Calculated properties

ordered Ge₀.₂₅Si₀.₇₅O₂ [C2, #5] (-2.25% biaxial strain in the (001) plane) was studied in rigid-ion Morse (force field), where its atomic volume equals 13.7 Å³/atom.